DFT results

BrO₃Rb₃Sn₂ (space group P3̄m1) by HSE06 → calculated energy band gap 3.15 eV
CoCu₂O₄Rh (space group C2/m) by PBEsol → mean atomic volume 10.6 Å^3/atom
CRe₂Si₂Th₂ (space group C2/m) by r2SCAN → hyperbolic window width ΔE 0.00 eV, metric chroma (C*) 1, lightness index L* 75, a* (CIE 1976 L*a*b*) -1, CIE 1976 colour parameter b* 0.00, lowest principal plasma energy 1.51 eV
CuLi₃Ru₂Si₂ (space group R3̄m) by PBEsol → mean atomic volume 12.6 Å^3/atom
Ta3AsSe3 (space group P63/m) by PBEsol → current spin polarization (I_maj − I_min)/(I_maj + I_min) 0.0 %, plasma energy ratio max(ħω_p)/min(ħω_p) 1.72
MgO₂Zn (space group Pna2₁) by r2SCAN → net spin moment 0.00 μ_B/atom
Sn4Sb3 (space group R-3m) by r2SCAN → phonon contribution to the resistivity at T = 300 K along the best-conducting axis 14.46 micro-ohm cm, electrical resistivity anisotropy ratio (max/min) 2.32, phonon-limited resistivity at 77 K from the Ziman formula (r2SCAN) 3.75 micro-ohm cm, r2SCAN phonon-limited TCR at 300 K 0.343 % per K, Drude relaxation time at 300 K (r2SCAN) 8.6 fs, r2SCAN plasma frequency 5.64 eV
sodium chromite (NaCrO₂) (space group I4₁/amd) by r2SCAN+U+rVV10 → largest atom-resolved magnetic moment 2.42 Bohr magnetons, μ_0M_s 0.00 T, E(lowest non-FM order) − E(FM) -7 meV per magnetic atom